- bare Ir(111), Co atom (bonded to 4 C, and to 2 Ir of the surface) of intact adsorbed dicobalt hexacarbonyl tert-butylacetylene, coverage 0.63 per nm²: r2SCAN+rVV10 (remark: partly dissociated, with a bond stretched by over 18%; at best metastable, as a reacted form is lower) shortest Co-C bond distance 1.74 Å, longest Co-C bond distance 1.99 Å, bond length between adsorbate Co and surface Ir 2.56 Å, perpendicular height above the outermost heavy atom of the adsorbate-free substrate 2.2 Å